DFT results

ordered InAs$_{0.2}$Sb$_{0.8}$ [Cm]; MACE-MPA-0+D3(BJ) (machine-learned potential); volume: 33.5 Å^3/atom
Cs$_{2}$H$_{4}$AsPO$_{8}$ [C2]; HSE; volume: 15.7 Å^3/atom
ordered PbS$_{0.2}$Te$_{0.8}$ [Immm]; GFN1-xTB (tight binding); volume: 28.6 Å^3/atom
Si$_{2}$AsNO [P2$_{1}$]; LAK; volume: 15.8 Å^3/atom
Ti$_{3}$TaMo$_{8}$ [Immm]; EAM (force field); volume: 16.1 Å^3/atom
Sc3Mn2IrGe3 [Amm2]; GGA-PBEsol; volume: 15.9 Å^3/atom
CaLa$_{2}$Ni$_{2}$ [Cmmm]; N12; volume: 26.3 Å^3/atom
SrCuZn3 [Cmcm]; PET-OMat-S (machine-learned potential); volume: 20.1 Å^3/atom